First-principles data

Pr2Mg7Bi6 (space group P3m1) by r2SCAN meta-GGA → formation energy -0.49 eV per atom
CsAg2As (space group P4/nmm) by r2SCAN meta-GGA → formation energy -0.32 eV per atom
TaC (space group P6_3/mmc) by r2SCAN meta-GGA → formation energy -0.34 eV per atom; vs experiment: TaC (Fm-3m): formation enthalpy = -144.1 kJ/mol, or -0.7467 eV/atom (298 K)
ThTiPO (space group P4/nmm) by r²SCAN+rVV10 → formation energy -2.42 eV per atom